Q: What does rev-vdW-DF2 give for the band of the umbrella of SiH3 bonded to O (mixed with the O-Si stretch of SiH3 bonded to O; the lower in wavenumber of 2 such; one mode per cell) at the reacting site after the step Hf-O-H* + SiH3(NiPr2) → Hf-O-SiH3* + HNiPr2 (earlier: HfCl4 binds at O-H and loses Cl as HCl, then H2O replaces the grafted group's Cl with OH, releasing HCl (three times)) on alpha-cristobalite SiO₂ (101) surface carrying 4.9 × 10¹⁴ single silanols/cm² (computational cell 1.6 nm² in area) (remark: such values missed their lab check in r2SCAN+rVV10; the product may have lower forms)?
A: The harmonic vibrational wavenumber ν̃ is 941 cm-1.

Q: What does RPBE at r2SCAN's lattice give for a C–Zn defect pair (CSi–ZnSi) in diamond cubic Si (charge -1, Cs but nearly C3v symmetry, local vibrational mode: the 3rd highest of 3)?
A: The harmonic frequency calculated in the 64-atom host supercell with one k-point is 531 cm-1.